Calculated properties

According to HSE06 ΔSCF on r2SCAN+rVV10 geometries, a surface Zn atom (bonded to 3 O, and to O of the adsorbate; level with the adsorbate-free surface's top heavy atom) beside intact adsorbed MeOH on pristine (10-10)-oriented slab of wurtzite-phase ZnO (adsorbed at an areal density of 0.75/nm²) (remark: its calibration, in a metal, may not carry over) has a Zn 2p3/2 core-level binding energy (CLBE, from the surface's pre-adsorption vacuum level, aligned to one measured peak) of 1026.36 eV.
According to PBEsol ΔSCF on r2SCAN+rVV10 geometries, a Zn atom (in C2H5Zn; bonded to C, and to C of the surface) of the adsorbed product of the step C-H* + ZnEt2 → C-ZnEt* + C2H6 on hydrogen-terminated diamond(111) with one H per top C atom (adsorbed at an areal density of 1.14/nm²) (remark: its lab check passed, but had no case like this; its calibration, in a metal, may not carry over; the product may have lower forms) has a Zn 2p3/2 core-level binding energy (CLBE, from the surface's pre-adsorption vacuum level, aligned to one measured peak) of 1026.26 eV.
At the PBEsol ΔSCF on r2SCAN+rVV10 geometries level, a surface Zn atom (bonded to 3 O, and to N of the adsorbate; 1.0 Å below the adsorbate-free surface's top heavy atom) beside the adsorbed product of the step Hf(NMe2)3* → Hf(NMe2)2* + NMe2* (earlier: Hf(NMe2)4 dissociates at its bond to NMe2) on bare a-InGaZnO4 (adsorbed at an areal density of 0.86/nm²) (remark: its lab check passed, but had no case like this; one small patch, and a learned potential made the glass; its calibration, in a metal, may not carry over; the product may have lower forms) shows a Zn 2p3/2 core-level binding energy (CLBE, from the surface's pre-adsorption vacuum level, aligned to one measured peak) of 1027.36 eV.